First-principles data

Calculations on LiO8 [F222] with LDA yield a volume per atom of 9.3 Å³/atom.